At the r2SCAN+D4 level, C₆H₄ClNO [P2₁] (+2% biaxial strain in (100), no Poisson relaxation) shows an energy relative to the unstrained cell of 0.605 meV/atom and a mean in-plane stress, positive in tension of 0.385 GPa.
According to r2SCAN+SOC, AlIn₃N₅Sc [Imm2] ((001) plane strained biaxially by +2%) has an energy relative to the unstrained cell of 4.703 meV/atom and a mean in-plane stress, positive in tension of 2.599 GPa.
At the DFT (PBEsol) level, α-Al₂O₄Sr (-1.5% biaxial strain in (100), no Poisson relaxation) shows an energy relative to the unstrained cell of 3.693 meV/atom and a mean in-plane stress, positive in tension of -2.630 GPa.
At the PET-OMat-S (machine-learned potential) level, EuGeLi₂S₄ [I4̄2m] (+1.5% biaxial strain in (100), no Poisson relaxation) shows an energy relative to the unstrained cell of 2.753 meV/atom and a mean in-plane stress, positive in tension of 1.357 GPa.
According to rigid-ion Morse (force field), Ba₂O₉SrTi₃ [Amm2] ((010) plane strained biaxially by -1.5%) (remark: doubtful) has an energy relative to the unstrained cell of 6.288 meV/atom and a mean in-plane stress, positive in tension of -5.488 GPa.
At the PET-OMAD-S (machine-learned potential) level, C₄GeSi₄Sn [Cm] (-3.6% biaxial strain in (010), no Poisson relaxation) shows an energy relative to the unstrained cell of 46.90 meV/atom and a mean in-plane stress, positive in tension of -17.24 GPa.
According to DFT (PBEsol), O₂RbY [R3̄m] (shear strain of +1.12% between the [112̄0] and [11̄00] directions) has an energy relative to the unstrained cell of 0.457 meV/atom and a shear stress of 0.774 GPa.
At the PET-OMat-S+D3(BJ) (machine-learned potential) level, Ge₂S₃Te [C2] (uniaxially strained by +1% along [010]) shows an energy relative to the unstrained cell of 0.190 meV/atom and a uniaxial stress, positive in tension of 0.235 GPa.
According to SevenNet-l3i5 (machine-learned potential), K₂O₆TaZr [Fm3̄m] (+2.25% biaxial strain in (001), no Poisson relaxation) has an energy relative to the unstrained cell of 16.06 meV/atom and a mean in-plane stress, positive in tension of 7.592 GPa.
At the CHGNet 0.3.0+D3(BJ) (machine-learned potential) level, C6H5I2N [P212121] (+2% biaxial strain in the (010) plane, other dimensions held) shows an energy relative to the unstrained cell of 0.589 meV/atom and a mean in-plane stress, positive in tension of 0.294 GPa.
According to Stillinger-Weber (force field), Cd₂Hg₄S₃Se₃ [P1] (+2% biaxial strain in (010), no Poisson relaxation) has an energy relative to the unstrained cell of 8.718 meV/atom and a mean in-plane stress, positive in tension of 2.549 GPa.
According to GFN1-xTB (tight binding), B3 BeSe (-3% biaxial strain in (111), no Poisson relaxation) has an energy relative to the unstrained cell of 24.32 meV/atom and a mean in-plane stress, positive in tension of -8.202 GPa.
According to PET-OMAD-S (machine-learned potential), C₆HfZr₅ [C2/m] ((100) plane strained biaxially by +1.5%) has an energy relative to the unstrained cell of 7.205 meV/atom and a mean in-plane stress, positive in tension of 6.362 GPa.
According to vdW-DF3-opt1, GeRh₂SiSr₂ [P4mm] ((001) plane strained biaxially by -1%) (remark: doubtful) has an energy relative to the unstrained cell of 1.778 meV/atom.
At the PBEsol+D3(BJ) level, montroydite (HgO) [Pnma] (+1.5% uniaxial strain along [100]) (remark: doubtful: it relaxed to a cell whose proportions differ from the given one's by over 8%) shows an energy relative to the unstrained cell of 0.600 meV/atom and a uniaxial stress, positive in tension of 0.853 GPa.
At the SevenNet-l3i5 (machine-learned potential) level, BC₂Sc₂W₂ [P1] (+1.6% biaxial strain in (001), no Poisson relaxation) shows an energy relative to the unstrained cell of 8.477 meV/atom and a mean in-plane stress, positive in tension of 5.990 GPa.